Simulation summary

## rhombohedral AgAl6 [R-3]
PBEsol results
lattice parameter a: 7.548 angstrom
lattice parameter c: 6.950 angstrom
crystallographic density D_x: 3.919 g/cm^3
mean nearest-neighbour distance: 2.824 angstrom
minimum nearest-neighbour distance: 2.820 angstrom

## wurtzite InN [P63mc], substitutional Sn on the In site (SnIn), with 5.56% tin
PBE results
lattice parameter a: 3.574 angstrom
lattice parameter c: 5.789 angstrom
mean dopant-site bond length (CN = 4): 2.113 angstrom
volume change per atom: 0.284 %